Computed values

With DFT-PBEsol, we obtain for FrLi2As [Pmmn] an average volume per atom of 26.7 Å^3/atom.
With DFT-PBEsol, we obtain for Ge_Al in FeAl2B2 [P4/mbm] (1 in 16) an energy of substitution of 1.76 eV.